First-principles data

Q: What does r²SCAN+rVV10 give for La6N6O3Si2 in P-1?
A: The formation energy is -2.18 eV/atom.

Q: What does HSE06 give for C37Si35 in P3m1?
A: The formation energy is -0.22 eV/atom.

Task: estimate the r2SCAN result for NiRu in Pmmn.
Answer: formation energy 0.11 eV/atom

Task: estimate the r²SCANh result for Cu12S12Si5SnTe12Zn6 in C2.
Answer: formation energy -0.46 eV/atom

Task: estimate the r²SCAN+rVV10 result for CuRb2Se4Ta in Fddd.
Answer: formation energy -1.11 eV/atom

Q: What does r²SCAN+rVV10 give for H5Mo2N8O2Re3 in Cm?
A: The formation energy is -0.62 eV/atom.

Q: What does r2SCAN give for Al4CN2O in I-42m?
A: The formation energy is -1.51 eV/atom.

Q: What does r2SCAN give for Ca2MoO12Re2 in C2/c?
A: The formation energy is -2.35 eV/atom.

Task: estimate the r²SCAN+rVV10 result for O5PSb in C2/c.
Answer: formation energy -1.98 eV/atom

Task: estimate the r2SCAN result for Fe2Li2MgN10Ti5 in Cm.
Answer: formation energy -1.23 eV/atom

Q: What does r2SCAN give for Ho2InGe2 in P4/mbm?
A: The formation energy is -0.80 eV/atom.

Task: estimate the PBEsol result for K4LiIrSn9 in I4mm.
Answer: formation energy -0.24 eV/atom

Q: What does r2SCAN give for AlFe9 in P4/nmm?
A: The formation energy is -0.03 eV/atom.

Task: estimate the r2SCAN result for ClCrO4Sc in P-1.
Answer: formation energy -2.39 eV/atom

Q: What does r2SCAN give for C2Hf4Si in Cmcm?
A: The formation energy is -0.91 eV/atom.

Q: What does r2SCAN give for N2SnSr2Zn in P4mm?
A: The formation energy is -0.59 eV/atom.